DFT results

Ca2ScMnBi4 in P-4m2
functional: DFT (PBEsol)
E_form: -0.46 eV per atom

tetragonal cesium lead trifluoride in I4/mcm, no. 140
functional: r2SCAN+D3(BJ)
remark: doubtful: it includes the strain energy of another functional's geometry
E_form: -2.71 eV per atom

monoclinic Ag₅Pt₃ in Pm, no. 6
functional: SevenNet-0 (machine-learned potential)
E_form: 0.03 eV per atom

alpha-quartz germanium oxide in P3₂21, no. 154
functional: DFT (PBE)
E_form: -1.60 eV per atom
experiment: formation enthalpy = -537.6 kJ/mol (hexagonal)

tetragonal HfNb₂O₈Sn in P4̄m2, no. 115
functional: DFT (PBE)
E_form: -2.46 eV per atom

HfTi2TaSi8 in Pm
functional: DFT (r2SCAN)
E_form: -0.47 eV per atom

cubic manganese disulphide in Pa3̄, no. 205, spins ferromagnetic
functional: DFT-LDA
remark: doubtful: it includes the strain energy of another functional's geometry
E_form: -0.72 eV per atom
experiment: MnS2 (hauerite, Pa-3): formation enthalpy = -223.8 kJ/mol (298 K)

orthorhombic PdPt₂Se₃ in Cmc2₁, no. 36
functional: PET-MAD-S 1.6 (machine-learned potential)
E_form: -0.19 eV per atom

rhombohedral NBT in R3, no. 146
functional: DFT (PBE)
E_form: -2.42 eV per atom

HfZrVSe6 in P3m1
functional: PBE+D3(BJ)
E_form: -1.07 eV per atom

tetragonal N₂OTi₂ in I4/mmm, no. 139
functional: DFT (PBE)
E_form: -1.95 eV per atom

NdFe2Sb2 in I4/mmm
functional: DFT (PBE)
E_form: -0.28 eV per atom

orthorhombic O₈Ti₃V in C222, no. 21
functional: DFT (PBE)
remark: doubtful: it includes the strain energy of another functional's geometry
E_form: -2.90 eV per atom

cubic Ba₂NbS₆Sc in Fm3̄m, no. 225
functional: DFT (r2SCAN)
E_form: -1.93 eV per atom

CdSnCu2O4 in C2
functional: r2SCAN+D3(BJ)
remark: doubtful: it includes the strain energy of another functional's geometry
E_form: -0.86 eV per atom

monoclinic Au₇O₄Tl in C2/m, no. 12
functional: DFT (r2SCAN)
E_form: -0.08 eV per atom